Simulation summary

TlTe (thallium monotelluride) (C2/c), thallium-site bismuth (Bi_Tl), 1 out of 16; HSE06 hybrid DFT (remark: doubtful: the k-mesh, or the interpolation on it, may be too coarse); energy of substitution: 0.35 eV
MnSrF5 (C2/c), fluorine-site oxygen (O_F) (site 1 of 3), 1 out of 20; WC (remark: not the ground state; doubtful: it includes the strain energy of another functional's geometry); energy of substitution: 1.62 eV
Nb (columbium), substitutional ruthenium (Ru_Nb), 1 out of 32; DFT (PBEsol); energy of substitution: -0.91 eV
Ni4ZrSc2Si4 (Immm), silicon-site lead (Pb_Si) (6-fold site), 1 out of 16; DFT-LDA (remark: doubtful: it includes the strain energy of another functional's geometry); energy of substitution: 2.65 eV
Nb3Te4 (P63/m), Ag substituting for Nb, 1 in 12; DFT (PBEsol); energy of substitution: 1.78 eV
TiNb2Si2 (P4/mbm), Al substituting for Si, 1 in 12; DFT (PBEsol); energy of substitution: 1.15 eV
Mg2SiO4 (P-3m1), Mo substituting for Si, 1 in 6; HSE06 hybrid DFT; energy of substitution: 4.94 eV
C15 TiCo2 (Fd-3m), Nb substituting for Ti, 1 in 8; SG4; energy of substitution: 0.45 eV
L12 Ni3Mn (Pm-3m), nickel-site lithium (Li_Ni), 1 out of 24; SevenNet-0 (machine-learned potential); energy of substitution: 0.31 eV
Sr2Ga2Al (C2/m), Ge substituting for Ga (9-fold site), 1 in 12; PET-OMat-S (machine-learned potential); energy of substitution: -0.54 eV
BaSbAs2 (C2/m), antimony-site lead (Pb_Sb), 1 out of 8; PET-MAD-S 1.6 (machine-learned potential); energy of substitution: 0.16 eV
Al4Mo11Nb (Amm2), aluminum-site cadmium (Cd_Al) (next to 11 Mo and 1 Nb), 1 out of 8; BEEF-vdW (remark: doubtful: it includes the strain energy of another functional's geometry); energy of substitution: 2.51 eV
Al3RhRu3Ti (P4mm), titanium-site molybdenum (Mo_Ti), 1 out of 4; MACE-MPA-0 (machine-learned potential); energy of substitution: 1.79 eV
Cd3MgSe3Te (P3m1), selenium-site chlorine (Cl_Se) (site 3 of 3), 1 out of 12; HSE06 hybrid DFT (remark: doubtful: it includes the strain energy of another functional's geometry); energy of substitution: 0.91 eV
TiV4W (F-43m), Nb substituting for W, 1 in 4; PET-OMat-S (machine-learned potential); energy of substitution: 0.29 eV
ordered Si0.5Ge0.25Sn0.25 (Pmm2), tin-site antimony (Sb_Sn) (next to 2 Ge and 2 Sn), 1 out of 8; r2SCAN meta-GGA; energy of substitution: 0.47 eV